tetragonal MgPd4Cu3 (space group P4/mmm, tetragonal) by r²SCAN -> product of resistivity and electron mean free path along the least favourable axis 14.0 ×10⁻¹⁶ Ω m²
LuCoGe2 (space group Cmcm) by r²SCAN -> main component Vzz of the EFG tensor at Lu 9.85 ×10²¹ V/m², quadrupole asymmetry parameter for lutetium 0.15, unsigned quadrupole coupling constant (QCC) of Lu 831 MHz, max. NQR freq. (Lu) 178 MHz, main component Vzz of the EFG tensor at Co 0.30 ×10²¹ V/m², quadrupole asymmetry parameter for cobalt 0.08
trigonal BaLaNi2As2 (space group P-3m1, trigonal) by r²SCAN (remark: metallic, and in good metals electrons carry most of the heat) -> electronic thermal conductivity from the Wiedemann–Franz law at 300 K 30 W/m-K, bulk modulus divided by modulus of rigidity 2.12, P-wave velocity VP 4.44 km s⁻¹, shear sound velocity 2.39 km s⁻¹, mean sound speed 2.66 km s⁻¹, Debye temperature TD 282 K, minimum lattice thermal conductivity 0.65 W/m-K
monoclinic Ba6BiTe2At3 (space group C2/m, monoclinic) by r2SCAN+rVV10 -> main component Vzz of the EFG tensor at Bi 7.08 ×10²¹ V/m², quadrupole asymmetry parameter for bismuth 0.02, unsigned quadrupole coupling constant (QCC) of Bi 72.2 MHz, max. NQR freq. (Bi) 12.0 MHz, main component Vzz of the EFG tensor at Te 3.10 ×10²¹ V/m², quadrupole asymmetry parameter for tellurium 0.02
tetragonal Ni2ZnGa (space group P4/mmm, tetragonal) by r²SCAN -> ε″ (interband, 3 eV) 5.9, ε″ (interband, 5 eV) 9.1
monoclinic Pt5In (space group C2/m, monoclinic) by r²SCAN -> elastic constant C44 57.8 GPa, elastic constant C55 57.0 GPa, elastic constant C66 60.0 GPa, elastic constant C15 14.8 GPa, elastic constant C25 -15.5 GPa, elastic constant C35 -0.1 GPa
InAl2SnSe6 (space group C2/c) by r2SCAN+rVV10 -> 5s orbital population per In atom (occupied states) 1.0, EF-referenced center of mass of the occupied In 5s partial DOS -6.68 eV, 5p orbital population per In atom (occupied states) 1.6, 3p orbital population per Al atom (occupied states) 1.7, 5s orbital population per Sn atom (occupied states) 1.6, EF-referenced center of mass of the occupied Sn 5s partial DOS -6.68 eV
rhombohedral Cs4Y3NpS8 (space group R-3m, rhombohedral) by r2SCAN+rVV10 -> ΔHf -2.1 eV/atom
tetragonal Ni9InAl2 (space group P4/mmm, tetragonal) by r²SCAN -> 3d orbital population per Ni atom (occupied states) 8.9, EF-referenced center of mass of the occupied Ni 3d partial DOS -1.95 eV, 5s orbital population per In atom (occupied states) 1.3, EF-referenced center of mass of the occupied In 5s partial DOS -6.72 eV, 5p orbital population per In atom (occupied states) 2.4, EF-referenced center of mass of the occupied In 5p partial DOS -4.14 eV
orthorhombic ScZrZn3 (space group Cmcm, orthorhombic) by r²SCAN -> main component Vzz of the EFG tensor at Sc -1.54 ×10²¹ V/m², quadrupole asymmetry parameter for scandium 0.87, unsigned quadrupole coupling constant (QCC) of Sc 8.21 MHz, max. NQR freq. (Sc) 1.62 MHz, main component Vzz of the EFG tensor at Zr -10.8 ×10²¹ V/m², quadrupole asymmetry parameter for zirconium 0.10
rhombohedral HgCd4Te5 (space group R3m, rhombohedral) by r2SCAN+rVV10 -> electron effective mass mn* (density of states) 0.065 mₑ, CB effective density of states at 300 K 4.1e+17 per cm³, energy difference between the first and second conduction bands 0.92 eV, hole effective mass 0.76 mₑ, mdh* 1.4 mₑ, NV (300 K) 4.2e+19 per cm³
hexagonal Sr3InN3 (space group P63/m, hexagonal) by r2SCAN shifted to the HSE06 gap -> refractive index in the long-wavelength limit 2.53, electronic dielectric constant 6.42, refractive index at 589 nm 2.95, long-wavelength Δn 0.448, optical birefringence at 589 nm 0.621, absorption threshold for vertical transitions at α = 1 μm⁻¹ 1.62 eV
C24H10Cl4N2 (space group C2/c) by r2SCAN+rVV10 -> ΔHf 0.0 eV/atom
tetragonal LaPd4Ag2 (space group I4/mmm, tetragonal) by r²SCAN -> unscreened intraband plasma energy 3.88 eV, lowest plasmon energy 8.74 eV, solar absorptance of an opaque sample 43 %, visible transmittance T_vis at a film thickness of 10 nm 28 %, spectral width of the indefinite-permittivity range 0.00 eV, average imaginary part of the interband relative permittivity (800–2500 nm) 34
SmIrIn2 (space group Cmcm) by r²SCAN -> unscreened intraband plasma energy 4.08 eV, minimum unscreened plasma energy over polarizations 3.67 eV, lowest plasmon energy 12.64 eV, solar absorptance of an opaque sample 45 %, visible transmittance T_vis at a film thickness of 10 nm 24 %, spectral width of the indefinite-permittivity range 0.00 eV
LaRu2Al2B (space group P4/mmm) by r²SCAN -> avg. Bader charge (La) 1.47 e, avg. Bader charge (Ru) -1.56 e, avg. Bader charge (Al) 1.02 e, avg. Bader charge (B) -0.39 e